DFT results

When orthorhombic AlCu<sub>3</sub> (space group Pmmn) (0.2 at.% Al excess, a < b) is calculated with RPBE + transition-state theory with r²SCAN vibrations (remark: the same calculation in r2SCAN missed its lab check on diffusion in compounds; leaves out a mechanism that could be faster; a lower path may exist), the activation energy for net-transport (not tracer) diffusion of Cu along the a axis at 300 °C is 1.55 eV, the log10 of the mass-transport (non-tracer) diffusion coefficient of Cu along the a axis in cm²/s at 100 °C is -22.8, the log10 of the mass-transport (non-tracer) diffusion coefficient of Cu along the a axis in cm²/s at 300 °C is -15.6 and the log10 of the mass-transport (non-tracer) diffusion coefficient of Cu along the a axis in cm²/s at 400 °C is -13.5.
We ran r²SCAN+rVV10 + transition-state theory with a kT/h prefactor on N_2O≡Si dangling bond near the Si(001)/Si<sub>2</sub>N<sub>2</sub>O interface (3.4 Å into the amorphous Si2N2O from interface 2, total charge 0, reaction: Si-F + H2O → Si-OH + HF) (remark: one path at one site in one model; not checked against measurements) and found that its log10(k<sub>f</sub>/s⁻¹) with zero-point energy correction at 125 °C is -4.5 and its log10(k<sub>f</sub>/s⁻¹) with zero-point energy correction at 400 °C is 2.9.
When the four-layer hexagonal inclusion on (111) in cubic boron nitride (space group F-43m) (two interfaces together, periodic repeat of 52 Å) is calculated with HSE06 on r²SCAN geometries (remark: not checked against measurements; a shift away from the gap comes only from the repetition), the calculated BGN is 0.055 eV, the VBM shift relative to the perfect crystal is 0.088 eV and the ΔE<sub>c</sub> relative to the perfect crystal (positive = higher in energy) is 0.033 eV.
When acetylacetone (enol) adsorbed on TiN(111), with a full layer of O in the places of the next N (molecular adsorption, coverage 1.08 nm⁻²) is calculated with r²SCAN+rVV10 (remark: an idealized termination; at best metastable, as a reacted form is lower in r2SCAN+rVV10; a bond of the surface opens), the Q<sub>Bader</sub>(adsorbate), net is 0.14 e and the Δφ upon adsorption is -2.28 eV.
We ran B2GP-PLYP-D3(BJ)//ωB97X-D3(BJ) on the gas-phase dissociative ionization e⁻ + Sb(SiMe3)2 → Sb(SiMe3)⁺ (rearranged) + SiMe3 + 2 e⁻ (remark: not checked against measurements) and found that its thermodynamic threshold energy at 0 K is 10.19 eV.
We ran rev-vdW-DF2 on the reaction MoO2Br2* + Si* → MoO2Br* + SiBr* on Mo(111) (remark: a reactant or product has no intact minimum) and found that its stretched Mo-Br bond length in the TS geometry (bond breaking) is 3.55 Å, its TS Br···Si distance (bond formation) is 2.66 Å, its magnitude of the imaginary frequency at the transition state in the rigid-slab approximation is 21 1/cm, its Q<sub>ads</sub>^TS (Bader, net) is -2.31 e and its ZPE(TS) − ZPE(reactant state) is 0.01 eV.
We ran r²SCAN+rVV10 on one V atom on free-standing pristine monolayer 1T-TiS2 (where it lands) (remark: this method missed its lab check) and found that its out-of-plane distance from the center plane of the sheet is 2.36 Å.
When the aqueous equilibrium [Ce(SO4)2(H2O)6]⁻ ⇌ [Ce(SO4)2(OH)(H2O)5]²⁻ + H⁺ (ligand, in any protonation state: sulfate) is calculated with ωB97M-V/C-PCM//B3LYP-D4 with no outer waters and a literature proton hydration energy (remark: the same calculation in ωB97M-V/SMD missed its lab check), the dissociation constant (pKa, 25 °C) is 12.4.
When gaseous W(NtBu)2 (name: bis(tert-butylimido)tungsten) is calculated with binary-encounter-Bethe (BEB) theory on Hartree-Fock orbitals with an ωB97M-V threshold (remark: not checked against measurements; Hartree-Fock's electronic state may differ from DFT's; spin-contaminated), the total electron impact ionisation cross-section at 50 eV is 28.8 Å², the total electron impact ionisation cross-section at 70 eV is 30.4 Å², the total electron impact ionisation cross-section at 100 eV is 29.5 Å², the total electron impact ionisation cross-section at 200 eV is 23.4 Å², the total electron impact ionisation cross-section at 500 eV is 13.7 Å² and the total electron impact ionisation cross-section at 1000 eV is 8.30 Å².
When the band of the symmetric Si-Cl stretch of Cl bonded to Si (mixed with the Ge-Si stretch of Si bonded to three Cl and Ge; skeletal bend at Si bonded to three Cl and Ge; one mode per cell) at the reacting site after the step SiCl2(g) + Cl* → SiCl3* (at a surface Ge atom next to Si) on Si(001)-(2×1):Cl surface (cell area 2.4 nm²) is calculated with PBEsol (remark: the product may have lower forms), the harmonic frequency is 498 1/cm.
We ran r²SCAN on HSE06 geometries on a lanthanum–vacancy defect pair (La<sub>Hf</sub>–V<sub>O</sub>) in monoclinic hafnium(IV) oxide (charge -2, spin 1/2, on the O site with 3 Hf at a mean 2.08 Å, about C1 symmetry, nucleus: O with 4 Hf at 2.14 to 2.23 Å, 2.2 Å from the atom with the most spin) and found that its ¹⁷O quadrupole coupling constant is 0.27 MHz and its net spin within the atom's Voronoi cell is 0.055 electrons.
When an H atom (neighbours In at 1.88 Å (which has 5 O), In at 2.05 Å (5 O); nearest O at 2.62 and 2.73 Å) at an O vacancy holding one H (charge -1; as H on metal; the missing O was bonded to 2 In and 1 Ga; nearest metals Ga at 1.6 Å, In at 1.9 Å, In at 2.3 Å, In at 3.2 Å and Zn at 3.3 Å) in amorphous InGaZnO_x (In/Ga/Zn molar ratio 1/2/1) is calculated with r2SCAN (remark: such values missed their lab check, which had only other elements; a learned potential made the glass; metals trap two of the electrons, and in HSE06 such forms are almost never as stable as charge +1; the sign means little, as η is near 1), the ²H quadrupolar coupling constant (C_Q) is -0.029 MHz and the quadrupole asymmetry parameter η is 0.99.
When monoclinic (P21/c) HfO2 with Pr on 12.5% of the cation sites and compensating vacancies on 3.12% of the O sites (stress-free, one quasi-random Hf28Pr4O62 cell) is calculated with HSE06 (remark: not checked against measurements), the minimum pseudocubic lattice parameter is 5.197 Å, the intermediate-length cell edge in the pseudocubic setting is 5.228 Å and the longest pseudocubic lattice parameter is 5.351 Å.
We ran r²SCAN + T-matrix and Boltzmann transport on interstitial Na in zinc-blende BP (space group F-43m) (charge +1, no free-carrier scattering) (remark: this method missed its lab check on dopants that give free carriers) and found that its κ<sub>ph</sub> (T = 300 K, n<sub>def</sub> = 1 × 10¹⁷ cm⁻³) is 472 W/(m·K), its phononic thermal conductivity at 300 K with 1 × 10¹⁸ defects per cubic centimeter is 465 W/(m·K), its κ<sub>ph</sub> (T = 300 K, n<sub>def</sub> = 1 × 10¹⁹ cm⁻³) is 412 W/(m·K), its lattice heat conductivity for 1 × 10²⁰ defects per cubic centimetre at 300 K is 242 W/(m·K) and its lattice thermal conductivity at 300 K for a defect concentration of 1 × 10²¹ cm⁻³ is 94.3 W/(m·K).
When interstitial F in a stack of amorphous HfO<sub>2</sub> between TiN(001) electrodes with 5.2 extra O per nm² (at interface 1, 2.5 Å away from the last atomic plane of the electrode, 8.6×10¹³ cm⁻²) is calculated with PBEsol (remark: one site in one model), the Bader electron transfer from the defect to the electrode is -0.52 and the Bader charge of the F atom is -0.77 e.
We ran RPBE//rev-vdW-DF2 on an adlayer of CHC on Mo/N-terminated β-Mo2N(001) (1.08 nm² cell) (remark: not checked against measurements; the surface itself rearranges; a forced packing, past saturation) and found that its E<sub>form</sub> per adsorbate (mean, 13.0 nm⁻², reference states CH<sub>4</sub>(g), H<sub>2</sub>(g)) is 4.60 eV.